## a-InGaZnO4, O atom (of a hydroxyl; neighbours Zn at 2.07 Å (which has 5 O), In at 2.30 Å (5 O); H at 0.971 Å; 0.97 Å from the defect) at interstitial H (charge -1; as a hydroxyl; nearest metals Zn at 2.4 Å, Ga at 2.4 Å, Zn at 2.5 Å, In at 2.7 Å and In at 2.8 Å)
HSE06 on r2SCAN geometries results
remark: such values missed their lab check; a learned potential made the glass; metals trap two of the electrons, and in HSE06 such forms are almost never as stable as charge +1
nuclear quadrupole coupling constant C_Q of ¹⁷O: -6.03 MHz
electric field gradient asymmetry parameter: 0.56